1. an isolated pair of neutral He and Hg atoms, lowest electronic state found, relative to the separate atoms: scalar-relativistic r2SCAN (remark: not checked against measurements) interaction energy at a separation of 0.35 Å 736.1 eV, interaction energy at a separation of 0.4 Å 521.0 eV, interaction energy at a separation of 0.45 Å 376.1 eV, interaction energy at a separation of 0.5 Å 276.6 eV, interaction energy at a separation of 0.6 Å 157.6 eV, interaction energy at a separation of 0.7 Å 95.24 eV
2. [PdCl3(H2O)]⁻ + Cl⁻ = [PdCl4]²⁻ + H2O (aqueous): PBE0-D3(BJ)/SMD//B3LYP-D4 with no outer waters (remark: the same calculation in ωB97M-V/SMD missed its lab check; the method's mean absolute error on like measurements is 8.8 log units) log K for binding at 25 °C 5.4
3. 2H-MoSe2 [P63/mmc], B on Se's site, in the growth that favours it most, with chemical potentials relative to the elements of -0.07 eV for B and -0.51 eV for Se: r2SCAN+rVV10 with HSE06 band edges (remark: not checked against measurements) formation energy E_f of the defect with charge 0 for a Fermi level at the top of the valence band 3.08 eV, formation energy E_f of the defect with charge -1 for a Fermi level at the top of the valence band 3.38 eV, E_form (E_F at midgap) 2.68 eV
4. gaseous SnFCl3, name: trichlorofluorotin: binary-encounter-Bethe (BEB) theory on Hartree-Fock orbitals with an ωB97M-V threshold (remark: not checked against measurements) total electron ionization cross section at 200 eV 9.51 Å², total electron ionization cross section at 500 eV 5.60 Å², total electron ionization cross section at 1000 eV 3.40 Å²
5. amorphous oxide of Ga and Zn in the atomic ratio 1:2, O vacancy holding one H (charge 0; as H on metal; the missing O was bonded to 4 Zn; nearest metals Zn at 1.7 Å, Zn at 2.0 Å, Zn at 2.3 Å, Zn at 2.7 Å and Zn at 3.2 Å): LAK on r2SCAN geometries (remark: not checked against measurements; a learned potential made the glass; it may ionize in a larger cell; this form is never the stable one in HSE06) rms width of the whole ESR spectrum from In, Ga and H hyperfine coupling 116.2 mT, rms width of the whole ESR spectrum from In, Ga and H hyperfine coupling with the dominant nucleus omitted 1.2 mT, spin-density participation ratio normalised to a cell of about 160 atoms 0.034
6. gaseous hexane, C atom (bonded to 2 H and 2 C; the lower in binding energy of 2 such; one of 2 alike), in the isolated-molecule limit: HSE06 ΔSCF on r2SCAN+rVV10 geometries C 1s core ionization energy (vacuum-level reference, calibrated using one measured peak) 290.29 eV, C 1s chemical shift referenced to the carbon atom bonded to 4 H in the free CH4 molecule -0.55 eV
7. zinc-blende InAs [F-43m], Ge on In's site, charge +1, no free-carrier scattering, 1e20 defects/cm³: PBEsol (partly with r2SCAN force constants) + T-matrix and Boltzmann transport (remark: the same calculation in r2SCAN missed its lab check on dopants that give free carriers; the defect's scattering is probably a little low; the host's gap nearly or wholly closes in this functional) lattice thermal conductivity at room temperature with a boundary scattering length of 20 nm 2.78 W/m·K, lattice thermal conductivity at room temperature with a boundary scattering length of 100 nm 5.63 W/m·K, lattice thermal conductivity at room temperature with a boundary scattering length of 1000 nm 10.8 W/m·K
8. IrAl [Pm-3m], substrate-free layer, 1.82 nm thick, parallel to the (111) plane, 21 atomic planes, both outermost planes Al, [10-1] transport at 300 K: r2SCAN (remark: not checked against measurements) Sharvin conductance per width G_Sh/W at a Fermi-level offset of -0.2 eV 11.4 G₀/nm, Sharvin conductance per width G_Sh/W at a Fermi-level offset of -0.1 eV 9.54 G₀/nm, Sharvin conductance per width G_Sh/W at a Fermi-level offset of +0.1 eV 7.94 G₀/nm, Sharvin conductance per width G_Sh/W at a Fermi-level offset of +0.2 eV 6.78 G₀/nm
9. the reaction Ir(acac)* + H* → Ir* + Hacac* on Ir(211), Hacac: acetylacetone (enol), acac: acetylacetonate: r2SCAN+rVV10//rev-vdW-DF2 (remark: this method puts whole depositions too far uphill) energy change of the surface reaction, each species adsorbed on its own 0.55 eV
10. SiCl4 adsorbed on Si(100)-(2×1), with one Br on each dimer atom, coverage 0.85 per nm², intact: HSE06-D3//r2SCAN+rVV10 (remark: not checked against measurements) adsorption energy E_ads (negative = exothermic) -0.39 eV
11. short-circuited metal-ferroelectric-metal capacitor of P4mm BaTiO3(001) with RuO2-terminated SrRuO3(001) as the metal, t_FE = 21 cation layers, BaO-terminated, cubic perovskite SrRuO3 strained to the FE lattice, sharp interfaces, single domain: r2SCAN+rVV10 (remark: this method missed its lab check; sensitive to spin; a band edge is near the Fermi level in r2SCAN+rVV10, so carriers may spill into the film; includes any change in the interface's bonding) ferroelectric modulation of the electron barrier height (polarisation away from minus towards the electrode) 0.85 eV, switching-induced shift of the electron injection barrier, extrapolated to a thick film (P away from minus toward the electrode) 1.23 eV, effective screening length of the metal–ferroelectric interface 0.158 Å
12. the gas-phase dissociation Pd(allyl)H → PdH + allyl: PBE0-D3(BJ)//ωB97X-D3(BJ) (remark: not checked against measurements) bond strength (BDE, 0 K) 2.04 eV